{"compound": "InGaZnO4", "space_group": "P2/m", "system": "Zn on Ga's site next to a vacancy of Ga, an ordered alloy", "method": "HSE06", "remark": "the host may rearrange around Zn_Ga–v_Ga(+2); Zn_Ga–v_Ga(+2) has rearranged away from the named sites; the host may rearrange around v_Ga(0); v_Ga can rearrange into a lower defect", "binding energy (positive if they attract) (Fermi level at the valence band's top) [eV]": 1.82}
{"compound": "molysite (iron(III) chloride)", "space_group": "R-3, no. 148", "system": "(10-17) surface plane, outermost layer Cl, subsurface Cl and Fe, from the bulk band edges", "method": "HSE06", "ionization energy [eV]": 8.64}
{"compound": "CdZn₄Se₄S", "space_group": "Imm2, no. 44", "system": "S monovacancy (V_S)", "method": "r2SCAN with HSE06 band edges", "remark": "further charges may be stable", "zero phonon line (hole capture at charge +1) [eV]": 1.24, "relaxation energy (hole capture at charge +1) [eV]": 1.23, "mean phonon energy (hole capture at charge +1) [meV]": 9, "lower bound on the Huang Rhys factor (hole capture at charge +1)": 139.7, "classical barrier to nonradiative capture (hole capture at charge +1) [eV]": 0.00}
{"compound": "α-quartz silicon dioxide", "system": "Li–Al defect pair (Liᵢ–Al_Si)", "method": "HSE06", "binding energy (positive if they attract) (Al_Si(0) + Li_i(+1) → Al_Si–Li_i(+1)) [eV]": 0.31, "binding energy (positive if they attract) (Al_Si(-1) + Li_i(+1) → Al_Si–Li_i(0)) [eV]": 1.36}
{"compound": "ThCr2Si2-type SrPd₂Sb₂ (1 0 3) surface", "system": "outermost layer Pd, subsurface Sb", "method": "r2SCAN", "tensile surface stress averaged over directions [N/m]": 0.3}
{"compound": "BaMgF₄ (barium magnesium fluoride)", "space_group": "Cmc2₁, no. 36", "system": "(1 1 0) surface plane, outermost layer F, subsurface Mg", "method": "r2SCAN", "filled surface states above valence top [eV]": 0.32, "empty surface states below conduction bottom [eV]": 0.54, "tensile surface stress averaged over directions [N/m]": 0.9}
{"compound": "CaAg₂O₄", "space_group": "I4₁/a, no. 88", "system": "F dopant on an O site (F_O), Δμ from equilibrium with the host's decomposition products", "method": "r2SCAN with HSE06 band edges", "remark": "further charges may be stable", "formation energy with Fermi level at valence band top (charge +1) [eV]": -0.43, "formation energy with Fermi level at valence band top (charge -1) [eV]": 3.75}
{"compound": "T2-MgAl₂C₂", "system": "native Al interstitial (Alᵢ)", "method": "r2SCAN with HSE06 band edges", "remark": "further charges may be stable", "transition level above valence band (+3/+2) [eV]": 1.28, "transition level below conduction band (+3/+2) [eV]": 1.21, "transition level above valence band (+2/+1) [eV]": 1.97, "transition level below conduction band (+2/+1) [eV]": 0.53, "transition level above valence band (+1/0) [eV]": 2.48, "transition level below conduction band (+1/0) [eV]": 0.01}
{"compound": "Na4Pt3TiO8", "space_group": "C2/m", "method": "r2SCAN", "nearest neighbours (Ti–O) [Å]": 1.95, "nearest neighbours (Pt–O) [Å]": 2.03, "nearest neighbours (Na–O) [Å]": 2.27}
{"compound": "HfZr5N6", "space_group": "C2/m", "system": "(10-1) surface, ending in HfZr5N6 over HfZr5N6", "method": "r2SCAN", "tensile surface stress averaged over directions [N/m]": 4.1}
{"compound": "Zr₅AlSb₃ (10-11) surface", "space_group": "P6₃/mcm, no. 193", "system": "outermost layer Sb, subsurface Zr", "method": "r2SCAN", "work function [eV]": 3.85}
{"compound": "Ba₂Si (dibarium silicide)", "space_group": "Pnma, no. 62", "system": "Na dopant on a Ba site (Na_Ba), direct coordinates 0.15 0.25 0.58, Wyckoff symbol 4c", "method": "r2SCAN with HSE06 band edges", "transition level above valence band (0/-1) [eV]": 0.01, "transition level below conduction band (0/-1) [eV]": 0.30}